First-principles data

* film of Cs2O(10-14) [R-3m] on CsPbBr3(100) [Pm-3m]: r2SCAN+rVV10 with HSE06 band edges valence offset (film less substrate) 0.417 eV, conduction offset (film less substrate) 1.66 eV
* P63/mmc Na3P(10-10) on P42/mnm SnO2(101): r2SCAN+rVV10 with HSE06 band edges valence offset (film less substrate) 2.99 eV, conduction offset (film less substrate) 1.30 eV
* R3m GeTe(11-20) on Fd-3m C(110): r2SCAN+rVV10 with HSE06 band edges valence offset (film less substrate) 1.48 eV, conduction offset (film less substrate) -3.12 eV
* film of LiBr(110) [Fm-3m] on SnO2(110) [P42/mnm]: r2SCAN+rVV10 with HSE06 band edges valence offset (film less substrate) 0.784 eV, conduction offset (film less substrate) 4.06 eV